{"compound": "Nb2O5Rb", "space_group": "Cmmm, no. 65", "method": "GGA-PBEsol", "density of states within about 0.2 eV of the Fermi level [states/eV per atom]": 0.209}
{"compound": "Cu2Sb2Te5", "space_group": "P-3m1, no. 164", "method": "DFT-LDA", "calculated band gap [eV]": 0.00}
{"compound": "Cr3P", "space_group": "I-4, no. 82", "system": "biaxial ε∥ = +0.5%, (001) plane", "method": "GGA-PBE", "remark": "doubtful", "lattice constant a [Å]": 9.134, "lattice constant c [Å]": 4.472, "density [g/cm³]": 6.657, "mean distance to the nearest neighbour [Å]": 2.309, "shortest distance from Cr to its first shell of neighbours [Å]": 2.308, "longest distance from Cr to its first shell of neighbours [Å]": 2.913, "lab value": "unstrained Cr3P (Fe3P type, I-4): a = 9.186, c = 4.558 Å; unstrained Cr3P (I-4): density 6.51 g/cm³ (X-ray)"}
{"compound": "IPTa", "space_group": "P-6m2, no. 187", "system": "sheared by +1.5% between the [11-20] and [1-100] axes", "method": "r²SCAN+D3(BJ)", "mean distance to the nearest neighbour [Å]": 2.616, "shortest distance from Ta to its first shell of neighbours [Å]": 2.419, "longest distance from Ta to its first shell of neighbours [Å]": 2.824}